Formula	System	Functional	Remark	Result
an adlayer of N(CH3)2 on Si-terminated NbSi2(10-12)	1.53 nm² cell	optB88-vdW//rev-vdW-DF2	not checked against measurements; the surface itself rearranges; a forced packing, past saturation; may be far too high, as forms that rebuild the surface were set aside	mean formation energy per adsorbate (7.8 per nm², against CH4(g), NH3(g) and H2(g)) 2.63 eV
an adlayer of CN on Ru/Si-terminated CsCl-type RuSi(110)	0.97 nm² cell	RPBE//rev-vdW-DF2	not checked against measurements; lies above a mixture of thinner and denser layers in rev-vdW-DF2	mean formation energy per adsorbate (5.1 per nm², against CH4(g), NH3(g) and H2(g)) 3.30 eV